DFT results

1. H-terminated Si(100)-(2×1) (one H per dimer atom), etch step (*Si)2(*SiH)SiCl + HF(g) → (*Si)2SiClF + *SiH2 (HF breaking the Si-Si dimer bond), in-plane cell area of 1.18 nm²: HSE06-D3(BJ)//r2SCAN+rVV10 (remark: r2SCAN+rVV10 missed its lab check on barriers) E_act (adsorbed reactants → TS) 1.78 eV, E(TS) − E(separated reactants) 1.48 eV, reverse barrier height 2.60 eV
2. methylated amorphous SiO2 with 2.8 Si-CH3/nm² and 1.4 OH/nm² (model of SiOCH), reaction Hhfac → hfac* + H* (by O-H scission, opening one of the surface's Si-O bonds; Hhfac = hexafluoroacetylacetone (enol)), supercell area of 1.45 nm²: HSE06-D3(BJ)//r2SCAN+rVV10 (remark: r2SCAN+rVV10 missed its lab check on barriers; one patch of a glass that a learned potential made; the slab may have a lower form) surface reaction barrier starting from the adsorbed state 1.92 eV, apparent barrier (transition state vs. separated reactants) 1.13 eV